GaSb in P6<sub>3</sub>mc, No. 186, lattice fixed to that of InSb / PET-OMat-S (machine-learned potential) / shear modulus (Hill average) 21.43 GPa / Young's modulus (Hill average) 45.55 GPa / elastic constant C11 47.65 GPa / elastic constant C12 4.63 GPa / elastic constant C13 -0.03 GPa / elastic constant C33 51.84 GPa [lab value: unstrained GaSb (F-43m): shear modulus = 34 GPa (polycrystal, 298 K), Young's modulus = 85 GPa (polycrystal, 298 K)]
CdZnO<sub>2</sub> in P3m1, No. 156 / PET-OMAD-S (machine-learned potential) / shear modulus (Hill average) 26.53 GPa / Young's modulus (Hill average) 73.96 GPa / elastic constant C11 145.5 GPa / elastic constant C12 94.34 GPa / elastic constant C13 92.54 GPa / elastic constant C33 207.5 GPa
CrWHfN<sub>3</sub> in P3m1, No. 156 / PET-OMat-S (machine-learned potential) (remark: not the ground state) / shear modulus (Hill average) 95.28 GPa / Young's modulus (Hill average) 253.6 GPa / elastic constant C11 390.1 GPa / elastic constant C12 165.5 GPa / elastic constant C13 212.4 GPa / elastic constant C33 294.6 GPa
Ge<sub>11</sub>Sn in P3m1, No. 156 / GFN1-xTB (tight binding) / shear modulus (Hill average) 25.99 GPa / Young's modulus (Hill average) 69.11 GPa / elastic constant C11 101.0 GPa / elastic constant C12 56.99 GPa / elastic constant C13 42.51 GPa / elastic constant C33 122.1 GPa
In<sub>2</sub>GaAl<sub>2</sub>Sb<sub>5</sub> in R3m, No. 160 / PBE+D3 (remark: doubtful) / shear modulus (Hill average) 23.39 GPa / Young's modulus (Hill average) 60.20 GPa / Poisson's ratio (Hill average) 0.287 / Vickers hardness (empirical estimate) 3.531 GPa / longitudinal speed of sound in a polycrystal 3.979 km/s / transverse speed of sound in a polycrystal 2.175 km/s
WTaGeSi<sub>3</sub> in Cm, No. 8 / PET-MAD-S 1.6 (machine-learned potential) / shear modulus (Hill average) 142.3 GPa / Young's modulus (Hill average) 333.2 GPa / Poisson's ratio (Hill average) 0.171 / longitudinal speed of sound in a polycrystal 5.950 km/s / transverse speed of sound in a polycrystal 3.748 km/s / elastic Debye temperature 506.6 K
Ti<sub>3</sub>GeO<sub>8</sub> in P2/m, No. 10 / MACE-MPA-0 (machine-learned potential) / shear modulus (Hill average) 104.5 GPa / Young's modulus (Hill average) 265.7 GPa / Poisson's ratio (Hill average) 0.272 / longitudinal speed of sound in a polycrystal 8.548 km/s / transverse speed of sound in a polycrystal 4.785 km/s / elastic Debye temperature 725.5 K
NdYAu<sub>2</sub>Bi<sub>4</sub> in P4mm, No. 99 / MACE-MPA-0 (machine-learned potential) / shear modulus (Hill average) 17.90 GPa / Young's modulus (Hill average) 48.58 GPa / elastic constant C11 73.92 GPa / elastic constant C12 36.87 GPa / elastic constant C13 51.61 GPa / elastic constant C33 96.05 GPa